Computed values

Crystal  Case  Functional  Remark  Result
V-doped 2H-MoTe2 (P63/mmc) with 4.17% of Mo sites substituted (5.4×10²⁰ cm⁻³)  bulk layered crystal, periodic array of neutral dopants, at the undoped r2SCAN+rVV10 lattice, no spin-orbit coupling  r²SCAN on r²SCAN+rVV10 geometries  not checked against measurements  energy shift on doping of the lowest component of the split conduction band minimum 0.019 eV; unfolded spectral weight of the lowest component of the split conduction band minimum 90 %; doping-induced shift of the second-lowest level of the split conduction band edge 0.091 eV; Bloch spectral weight of the next-to-lowest level of the split CB edge 9 %
2H-MoTe2 (P63/mmc) with Os on 4.17% of the Mo sites (5.4×10²⁰ cm⁻³)  bulk layered crystal, periodic array of neutral dopants, at the undoped r2SCAN+rVV10 lattice, site symmetry mm2, no spin-orbit coupling  LAK on r²SCAN+rVV10 geometries  not checked against measurements  energy shift on doping of the lowest component of the split conduction band minimum -0.065 eV; unfolded spectral weight of the lowest component of the split conduction band minimum 13 %; doping-induced shift of the second-lowest level of the split conduction band edge 0.016 eV; Bloch spectral weight of the next-to-lowest level of the split CB edge 64 %; shift ΔE of the third-lowest CBM-derived level upon doping 0.194 eV; share of spectral weight in the third-lowest sublevel of the split CBM 13 %
hexagonal AlN (P63mc) with Se substituting for 6.25% of the N atoms (3.0×10²¹ cm⁻³)  periodic array of neutral dopants, at the undoped r2SCAN lattice, no spin-orbit coupling  r²SCAN  not checked against measurements; the structure may be peculiar to so small a cell; the conduction band edge is ill-defined  doping-induced shift of the lowest level of the split conduction band edge (minority spin) -0.525 eV; spectral weight (SW) of the lowest-energy minority-spin level arising from CBM splitting 50 %; dopant-induced shift ΔE of the second-lowest sublevel of the minority-spin conduction-band edge 0.616 eV; minority-spin spectral weight of the second-lowest CBM sublevel 37 %